DFT results

Crystal & Symmetry & Method & States at the Fermi level per eV per atom of its element (Ca 3d) & States at the Fermi level per eV per atom of its element (Ru 4d) & States at the Fermi level per eV per atom of its element (Pt 5d) & States at the Fermi level per eV per atom of its element (Ge 4s) & States at the Fermi level per eV per atom of its element (Ge 4p) \\
\hline
CaRuPtGe₂ & I4̄m2 & DFT (r2SCAN) & 0.19 & 0.49 & 0.13 & 0.036 & 0.18 \\